Calculated properties

Calculations on Ni<sub>3</sub>Al<sub>4</sub> (No. 12) (+2.4% biaxial strain in the (100) plane) with PET-OMAD-S (machine-learned potential) yield a strain energy per atom of 7.004 meV atom⁻¹ and a mean in-plane stress σ<sub>∥</sub> (positive = tensile) of 3.389 GPa.

Calculations on B2 MgLa (-3% biaxial strain in the (001) plane, other dimensions held) with PET-OMAD-S (machine-learned potential) yield a strain energy per atom of 11.79 meV atom⁻¹ and a mean in-plane stress σ<sub>∥</sub> (positive = tensile) of -2.200 GPa.

With DFT (PBEsol), we obtain for Pt<sub>2</sub>In<sub>3</sub>Al (No. 65) (-1.5% biaxial strain in the (001) plane) (remark: doubtful) a strain energy per atom of 4.605 meV atom⁻¹.

Calculations on Co<sub>2</sub>Pd<sub>2</sub>SiGe (No. 156) (-2.25% uniaxial strain along [0001], other dimensions held) with PET-OMat-S (machine-learned potential) (remark: doubtful: it relaxed to a cell whose proportions differ from the given one's by over 8%) yield a strain energy per atom of 2.214 meV atom⁻¹ and a stress along the uniaxial loading direction (positive for tension) of -2.333 GPa.

Calculations on AgCu5Sn2 (Pm) (+1% biaxial strain in the (010) plane) with DFT (PBEsol) yield a strain energy per atom of 0.913 meV atom⁻¹ and a mean in-plane stress σ<sub>∥</sub> (positive = tensile) of 1.228 GPa.

Calculations on Mg2Pb (Fm-3m) (-0.75% biaxial strain in the (001) plane) with DFT (PBEsol) yield a strain energy per atom of 0.763 meV atom⁻¹ and a mean in-plane stress σ<sub>∥</sub> (positive = tensile) of -0.609 GPa.

With MEAM (force field), we obtain for Mn<sub>3</sub>Fe<sub>5</sub> (No. 35) (+2.25% shear strain between [100] and [001]) a strain energy per atom of 1.665 meV atom⁻¹ and a shearing stress of 1.986 GPa.

With DFT (PBEsol), we obtain for Ca<sub>3</sub>WO<sub>6</sub> (No. 148) (-2% biaxial strain in the (0001) plane) a strain energy per atom of 6.769 meV atom⁻¹ and a mean in-plane stress σ<sub>∥</sub> (positive = tensile) of -3.701 GPa.

Calculations on Eu<sub>3</sub>GaO (No. 221) (+3% uniaxial strain along [111], other dimensions held) with SevenNet-0 (machine-learned potential) yield a strain energy per atom of 5.951 meV atom⁻¹ and a stress along the uniaxial loading direction (positive for tension) of 2.476 GPa.

With MACE-MPA-0 (machine-learned potential), we obtain for ZrO<sub>2</sub> (No. 29) (+2.4% uniaxial strain along [100], other dimensions held) a strain energy per atom of 6.163 meV atom⁻¹ and a stress along the uniaxial loading direction (positive for tension) of 6.364 GPa.

Calculations on In<sub>3</sub>GaO<sub>6</sub> (No. 146) (+1.2% biaxial strain in the (11-20) plane) with PET-MAD-S 1.6 (machine-learned potential) yield a strain energy per atom of 2.811 meV atom⁻¹ and a mean in-plane stress σ<sub>∥</sub> (positive = tensile) of 3.155 GPa.

With PET-OMat-S (machine-learned potential), we obtain for GeSiO<sub>4</sub> (No. 20) (+2% uniaxial strain along [001]) a strain energy per atom of 0.751 meV atom⁻¹ and a stress along the uniaxial loading direction (positive for tension) of 0.820 GPa.

With PET-OMat-S (machine-learned potential), we obtain for L12 Pd<sub>3</sub>Fe (No. 221) (+1.2% biaxial strain in the (001) plane) a strain energy per atom of 2.218 meV atom⁻¹ and a mean in-plane stress σ<sub>∥</sub> (positive = tensile) of 1.969 GPa.

With MACE-MPA-0 (machine-learned potential), we obtain for CsCl-type NiAl (-1.5% biaxial strain in the (001) plane) a strain energy per atom of 2.413 meV atom⁻¹ and a mean in-plane stress σ<sub>∥</sub> (positive = tensile) of -2.008 GPa.

Calculations on Ba<sub>2</sub>ZrTiS<sub>6</sub> (No. 164) (-3.6% biaxial strain in the (11-20) plane, other dimensions held) with rev-vdW-DF2 yield a strain energy per atom of 25.35 meV atom⁻¹ and a mean in-plane stress σ<sub>∥</sub> (positive = tensile) of -4.960 GPa.

With MACE-MPA-0 (machine-learned potential), we obtain for RhCo<sub>3</sub> (No. 65) (+4.5% shear strain between [001] and [010]) a strain energy per atom of 10.55 meV atom⁻¹ and a shearing stress of 6.244 GPa.

Calculations on Ca4Bi2O (I4/mmm) (+1.5% uniaxial strain along [001]) with DFT (PBEsol) yield a strain energy per atom of 1.187 meV atom⁻¹ and a stress along the uniaxial loading direction (positive for tension) of 1.068 GPa.

With PET-MAD-S 1.6 (machine-learned potential), we obtain for GeSi<sub>5</sub>N<sub>8</sub> (No. 6) (-1.5% uniaxial strain along [001]) a strain energy per atom of 2.171 meV atom⁻¹ and a stress along the uniaxial loading direction (positive for tension) of -4.325 GPa.

Calculations on stage-1 LiC<sub>6</sub> (-3% biaxial strain in the (0001) plane) with PET-OMAD-S (machine-learned potential) yield a strain energy per atom of 53.88 meV atom⁻¹ and a mean in-plane stress σ<sub>∥</sub> (positive = tensile) of -36.51 GPa.

Calculations on a nanosheet of HfPt<sub>3</sub>Se<sub>8</sub> (+2.4% biaxial strain in its plane) with GFN1-xTB (tight binding) yield a strain energy per atom of 9.178 meV atom⁻¹ and an average in-plane stress (tensile positive) of 1.466 N/m.

With PET-OMAD-S (machine-learned potential), we obtain for MgCdSSe (No. 25) (-2% biaxial strain in the (001) plane) a strain energy per atom of 2.818 meV atom⁻¹ and a mean in-plane stress σ<sub>∥</sub> (positive = tensile) of -0.918 GPa.

Calculations on MoSiC2 (P3m1) (+1.5% uniaxial strain along [0001]) with PET-OMat-S (machine-learned potential) yield a strain energy per atom of 2.537 meV atom⁻¹ and a stress along the uniaxial loading direction (positive for tension) of 4.206 GPa.

With PET-OMat-S (machine-learned potential), we obtain for LiCaN (No. 62) (+1% biaxial strain in the (001) plane) a strain energy per atom of 1.217 meV atom⁻¹ and a mean in-plane stress σ<sub>∥</sub> (positive = tensile) of 1.346 GPa.

Calculations on Ti3NbO8 (P2/m) (-1.5% biaxial strain in the (100) plane) with rVV10 yield a strain energy per atom of 3.557 meV atom⁻¹ and a mean in-plane stress σ<sub>∥</sub> (positive = tensile) of -3.900 GPa.